Compound	Space group	Case	Theory	Remark	Result
WRu2Ni	P4/mmm	-	optB86b-vdW	without LO-TO splitting	highest Γ-point phonon frequency 231 cm^-1
CsSnTeS2	P1	-	r2SCAN-L	-	formation energy per atom -0.73 eV/atom
NbRh	P4/mmm	-	CHGNet 0.3.0 (machine-learned potential)	without LO-TO splitting	highest Γ-point phonon frequency 122 cm^-1
Ba2SrWO6	I4/m	-	PET-OMAD-S (machine-learned potential)	-	lowest zone-centre optic mode frequency (negative when imaginary) -46.25 cm^-1
YSc2GaN4	Pmmm	-	hybrid DFT (HSE06)	-	calculated E_g^dir 1.606 eV
Ca2PtO4	Pbam	-	DFT (r2SCAN)	-	electron band mass 1.02 m0
ZnCdHg2S4	I-4	-	CAM-B3LYP	-	calculated electronic band gap 3.91 eV
Rb2LuGaBr5Cl	P1	-	DFT (r2SCAN)	doubtful: the cell is unstable against strain in DFT	G_VRH 5.85 GPa; isotropic Young's modulus in the Voigt–Reuss–Hill (VRH) scheme 15.78 GPa; Poisson's ratio (Hill) 0.350; polycrystalline longitudinal sound velocity 2.512 km/s; polycrystalline shear wave velocity 1.207 km/s; Debye temperature from elastic constants 123.3 K
Al2PSb	Pmc21	uniaxially strained by +1.2% along [001]	DFT-PBEsol	-	lowest zone-centre optic mode frequency (negative when imaginary) 51.30 cm^-1
K2Li2ZrTe4	C222	-	DFT-PBEsol	-	V/N 33.1 A^3/atom
Cd2BeSSe2	P3m1	-	MACE-MPA-0 (machine-learned potential)	-	formation energy per atom -0.63 eV/atom
Cs2RbAlF6	R-3	using the Cs2RbRhF6 cell parameters	hybrid DFT (HSE06)	-	calculated electronic band gap 8.53 eV
Al3Si	Pm-3m	-	hybrid DFT (HSE06)	-	calculated electronic band gap 0.00 eV
Hg4Se3S	Amm2	under uniaxial strain of -4.5% in the [010] direction, other dimensions fixed	Stillinger-Weber (force field)	without LO-TO splitting	highest Γ-point phonon frequency 356 cm^-1
ScZrRuPt	F-43m	+2% biaxial strain in the (001) plane	hybrid DFT (HSE06)	without LO-TO splitting	highest Γ-point phonon frequency 275 cm^-1
PCl2Br	P1	on the lattice of AsCl2Br	r2SCAN+D3(BJ)	-	lowest zone-centre optic mode frequency (negative when imaginary) 46.06 cm^-1